Calculated properties

non-crystalline InGaZnO₄ formed by cooling at 270 kelvin per picosecond, O atom (neighbours Ga at 1.78 Å (which has 3 O), Ga at 1.90 Å (4 O), In at 2.26 Å (5 O); 2.83 Å from the defect) at an O vacancy (charge +2; the missing O was bonded to 1 In, 1 Ga and 2 Zn; nearest metals In at 2.2 Å, Ga at 2.4 Å, Zn at 2.4 Å, Zn at 2.5 Å and In at 3.6 Å)
functional: LAK ΔSCF on r²SCAN geometries
remark: not checked against measurements; a learned potential made the glass; without the cell's charged background, about 0.2 eV higher per unit of positive charge
ΔEB(O 1s) with respect to the pristine-film O average: 1.32 eV

diamond cubic Si (space group Fd-3m), N on Si's site next to interstitial O, charge -1, atom: O with 2 Si at 1.62 to 1.64 Å, part of the defect
functional: r²SCAN ΔSCF
remark: such values missed their lab check; one k-point can split like atoms by about 0.3 eV
O 1s XPS chemical shift vs. interstitial O (q = 0): 0.00 eV
initial-state contribution to the O 1s core-level shift relative to interstitial O in charge state 0: 0.04 eV
final-state contribution to the O 1s core-level shift relative to interstitial O in charge state 0: -0.04 eV

all-amorphous Al₂O₃-on-In₃GaZn₂O₈ stack, O atom (bonded to 2 Al at 1.75 to 1.77 Å and 1 Ga at 2.17 Å; 4.9 Å from the defect's centre; 1.8 Å into the amorphous Al2O3 from the interface) at an O vacancy (charge 0; 2.8 Å into the amorphous In3GaZn2O8 from the interface) in a stack
functional: r²SCAN ΔSCF on HSE06 geometries
remark: atoms' shifts narrowly missed their lab check; one small model of the interface; includes a wider rearrangement of the stack
O 1s CLS vs. the same atom with the defect absent: 1.06 eV

amorphous gallium-zinc oxide (1:1 Ga:Zn), O atom (neighbours Ga at 1.93 Å (which has 5 O), Zn at 2.00 Å (5 O), Zn at 2.01 Å (4 O), Zn at 2.06 Å (4 O)), pristine structure from quench run 2
functional: LAK ΔSCF on r²SCAN geometries
remark: not checked against measurements; a learned potential made the glass
ΔEB(O 1s) with respect to the pristine-film O average: -0.23 eV

HfO₂ (amorphous) on WSe₂ (monolayer), O atom (bonded to 4 Hf at 2.05 to 2.82 Å; 6.6 Å into the amorphous HfO2 from the interface) in a stack
functional: r²SCAN ΔSCF on HSE06+D3(BJ) geometries
remark: atoms' shifts narrowly missed their lab check; one small model of the interface
O 1s BE shift (reference: mean peak position inside the amorphous HfO₂ film): 0.06 eV

SiO₂(101) (α-cristobalite, single SiOH: 4.9 nm⁻²), O atom (in Cl3HMoO; bonded to H and Mo; accepting an H bond from O, donating an H bond to O) of the adsorbed product of the step O-MoCl4* + H2O → O-MoCl3(OH)* + HCl (earlier: MoCl5 binds at O-H and loses Cl as HCl), adsorption density 0.61 nm⁻²
functional: PBEsol ΔSCF on r²SCAN+rVV10 geometries
remark: not checked against measurements; the product may have lower forms
shift in O 1s core ionisation energy relative to oxygen attached to 2 H in H₂O gas: -2.12 eV

all-amorphous ZrO₂-on-Al₂O₃ stack, O atom (bonded to 3 Al at 1.77 to 1.84 Å; 2.6 Å from the defect's centre; 3.8 Å into the amorphous Al2O3 from the interface) at an O vacancy (charge +2; 5.2 Å into the amorphous Al2O3 from the interface) in a stack
functional: PBEsol ΔSCF on HSE06 geometries
remark: atoms' shifts narrowly missed their lab check; one small model of the interface; includes a wider rearrangement of the stack
O 1s CLS vs. the same atom with the defect absent: 0.53 eV
ΔEB^initial(O 1s) vs. the same atom without the defect: 0.52 eV
core-hole screening contribution to the O 1s shift with respect to the same atom in the absence of the defect: 0.01 eV

bare AlN(10-10), O atom (bonded to C, and to Al of the surface) of intact adsorbed HCOOH, coverage 1.08 per nm²
functional: PBEsol ΔSCF on r²SCAN+rVV10 geometries
remark: not checked against measurements; at best metastable, as a reacted form is lower
ΔBE(O 1s) vs. O bonded to C in HCOOH(g): -3.39 eV

amorphous Ga-Zn oxide (Ga:Zn = 5:1), O atom (neighbours Ga at 1.84 Å (which has 5 O), Ga at 1.84 Å (4 O), Ga at 2.07 Å (4 O); 2.46 Å from the defect) at an O vacancy holding one H (charge -1; as H on metal; the missing O was bonded to 3 Ga; nearest metals Ga at 1.5 Å, Ga at 1.7 Å, Ga at 1.9 Å, Ga at 3.3 Å and Ga at 3.5 Å)
functional: r²SCAN ΔSCF
remark: not checked against measurements; a learned potential made the glass; metals trap two of the electrons, and in HSE06 such forms are almost never as stable as charge +1; without the cell's charged background, about 0.2 eV higher per unit of positive charge
ΔEB(O 1s) with respect to the pristine-film O average: -0.36 eV

amorphous gallium-zinc oxide (1:2 Ga:Zn), O atom (neighbours Ga at 1.80 Å (which has 4 O), Zn at 2.02 Å (4 O), Zn at 2.02 Å (5 O)), pristine structure from quench run 2
functional: HSE06 ΔSCF on r²SCAN geometries
remark: not checked against measurements; a learned potential made the glass
ΔEB(O 1s) with respect to the pristine-film O average: -0.03 eV

amorphous indium gallium zinc oxide with an atomic ratio of In:Ga:Zn = 3:1:2, O atom (neighbours Ga at 1.85 Å (which has 4 O), Zn at 2.04 Å (4 O), In at 2.19 Å (6 O)), pristine structure from quench run 1
functional: r²SCAN ΔSCF
remark: not checked against measurements; a learned potential made the glass
ΔEB(O 1s) with respect to the pristine-film O average: -0.17 eV

(110) surface of molybdenum with a 2×1 superstructure of oxygen in threefold hollows at half-monolayer coverage, O atom (bonded to H and C, and to 2 Mo of the surface) of intact adsorbed EtOH, adsorption density 0.89 nm⁻²
functional: r²SCAN ΔSCF on r²SCAN+rVV10 geometries
remark: not checked against measurements
core-level O 1s binding-energy shift (relative to O bonded to H and C in gaseous EtOH, after adding the adsorbate-free surface's work function): 0.21 eV
initial-state part of the O 1s shift (relative to O bonded to H and C in gaseous EtOH, after adding the adsorbate-free surface's work function): 3.44 eV
final-state (screening) part of the O 1s shift (relative to O bonded to H and C in gaseous EtOH, after adding the adsorbate-free surface's work function): -3.23 eV